First-principles data

When InIrO in #2 is calculated with r2SCAN, the density is 12.26 g/cm³, the energy above the convex hull of competing phases is 75 meV per atom, the cohesive energy per atom is 5.12 eV/atom and the DOS at EF is 0.33 per eV per atom.
When PdPb2Se in #166 is calculated with r2SCAN+rVV10, the E_form is -0.3 eV/atom.
We ran r2SCAN on YOsO4 in #14 and found that its V/N is 12 A^3/atom.
We ran r2SCAN on TaSiN3 in #14 and found that its E_form is -1.2 eV/atom.